First-principles data

We ran PBE0-D3(BJ)/SMD//B3LYP-D4 on the Si-N cleavage reaction in silicon nitride wet etching by aqueous H2F3⁻ (model cluster Si(NHSiH3)2(OH)-NHSiH3) (explicit solvation by 3 further H2O, 1 mol dm⁻³ etchant, associative mechanism as an alternative to the lowest route found) (remark: this method missed its lab check; ωB97M-V's Si-N barriers are far below those from measured etch rates) and found that its Δ‡G at 25 °C (greatest increase from the reactants or any preceding local minimum) is 50.5 kJ mol⁻¹. When gaseous HfFCl3 (name: trichlorofluorohafnium) is calculated with ωB97X-D3(BJ), the zero-point energy is 0.153 eV, the lowest harmonic vibrational frequency is 100 1/cm and the maximum harmonic vibrational wavenumber is 667 1/cm. When (dimethylamino)trimethylsilane adsorbed on Si(100)-(2×1) with Cl-Si-Si-Cl surface dimers (one Cl per dimer atom) (supercell area 1.18 nm², p_gas = 10 Pa) is calculated with transition-state theory on optB88-vdW//r2SCAN+rVV10 (remark: not checked against measurements), the log10 of the equilibrium site occupancy (fraction of sites) by the intact molecule at 250 °C, neglecting reactions is -7.6. When an O dopant on a N site complexed with a Mg dopant on a Si site (O_{N}–Mg_{Si}) in β-silicon nitride [P6_3/m, no. 176] (charge 0, spin 1/2, on the N site with 3 Si at a mean 1.74 Å, about C1 symmetry, nucleus: Mg with 3 N at 1.91 to 2.00 Å and 1 O at 1.96 Å, part of the defect, 2.0 Å from the atom with the most spin) is calculated with DD-PBE0 on HSE06 geometries (remark: the sign means little, as η is near 1), the CQ(²⁵Mg) is -9.52 MHz. We ran PBE0-D3(BJ)//ωB97X-D3(BJ) on gaseous Ir(Me-amd)⁻ (doublet, rearranged, anion of: (N,N'-dimethylacetamidinato)iridium) and found that its ΔEel(doublet → quartet) is 0.11 eV. When a 5-layer stack of WSe2 in AbA BcB CbC BaB AbA stacking (stacking notation starts at the bottom, capitals mark anions) is calculated with r2SCAN+rVV10 (remark: not checked against measurements), the Ev(Γ) vs. top-surface vacuum level is -5.098 eV, the VBM weight on layer 1 from the bottom is 2 %, the VBM weight on layer 2 from the bottom is 15 %, the VBM weight on layer 3 from the bottom is 34 %, the VBM weight on layer 4 from the bottom is 38 % and the VBM weight on layer 5 from the bottom is 10 %. When the surface reaction Ta(NH2)Br5(a) → Ta(NH2)Br4(a) + Br(a) on the N termination of ε-TaN(10-11) is calculated with r2SCAN+rVV10//rev-vdW-DF2 (remark: the same calculation in rev-vdW-DF2 missed its lab check; no saddle, as the path falls straight to the products; a reactant or product has no intact minimum; further bonds break past the saddle), the maximum energy along the proposed reaction path, relative to the adsorbed reactant is 0.02 eV. We ran r2SCAN-D4//ωB97X-D3(BJ) on the gas-phase ion-pair formation e⁻ + TaH2F3 → TaHF3⁺ + H⁻ + e⁻ (remark: not checked against measurements) and found that its thermochemical reaction threshold ΔE(0 K) is 9.75 eV. When a Ce dopant on a Hf site (Ce_{Hf}) in hafnium dioxide [Pca2_1, no. 29] is calculated with G0W0@r2SCAN + r2SCAN relaxation energies (remark: less sure for a partly filled d or f shell; the host's gap may be too narrow; not converged with the cell's size; not checked against measurements), the acceptor ionization energy (0/-) is 3.49 eV. We ran rev-vdW-DF2 on the sublimation Cu2(C10H17N2)2(s) → Cu2(C10H17N2)2(g) (C10H17N2 has SMILES CC1(C)CC2CC(C)(C)[N-]C2=N1) (molecular solid, SG Pbca, 4 f.u./cell) (remark: this method missed its lab check on differences between like compounds; this functional's sublimation energies depend on the pseudopotentials) and found that its ΔE_sub (static, no vibrations) is 151.6 kJ mol⁻¹, its enthalpy change on sublimation at 298 K is 149.0 kJ mol⁻¹, its E(unrelaxed isolated molecule) − E(crystal per molecule) is 152.5 kJ mol⁻¹ and its ΔE_relax (isolated molecule, crystal geometry → optimized geometry) is -0.9 kJ mol⁻¹. When the reaction H2S(g) → SH* + H* (dissociative adsorption; SH goes to the In atom and H to the P atom) at two bonded surface atoms (bare In and bare P) on clean InP(110) (1.47 nm² cell) is calculated with HSE06-D3(BJ)//r2SCAN+rVV10 (remark: not checked against measurements), the initial-state adsorption energy ΔE_ads (negative if energetically favourable) is -0.97 eV and the ΔE from reactants at infinite separation to product is -1.25 eV. We ran HSE on C15 SrPt2 (at the r2SCAN equilibrium geometry) and found that its ballistic conductance per unit area across the (001) plane is 0.530 ×10¹⁵ S/m², its ballistic conductance per unit area across the (110) plane is 0.538 ×10¹⁵ S/m² and its ballistic conductance per unit area across the (111) plane is 0.522 ×10¹⁵ S/m².